Calculated properties

At the HSE06 hybrid DFT level, Ca on Ga's site next to Li on Ga's site in β-Ga2O3 (C2/m) (charge 0, spin 1/2, on the Ga site with 4 O at a mean 1.84 Å and the Ga site with 6 O at a mean 2.00 Å, about C1 symmetry, nucleus: Ca with 6 O at 2.15 to 2.44 Å, part of the defect, 2.43 Å from the atom with the most spin) (remark: the isotropic part lacks core polarization) shows a smallest-magnitude principal value of the ⁴³Ca hyperfine tensor of 0.49 MHz, a middle principal ⁴³Ca hyperfine interaction constant by absolute value of 1.18 MHz and a largest-magnitude principal value of the ⁴³Ca hyperfine tensor of 1.21 MHz.